* La11Pd4Ag9 (Cmmm, no. 65): r2SCAN meta-GGA mean atoms-in-molecules (AIM) charge on La 1.33 e, mean atoms-in-molecules (AIM) charge on Pd -1.25 e, mean atoms-in-molecules (AIM) charge on Ag -1.08 e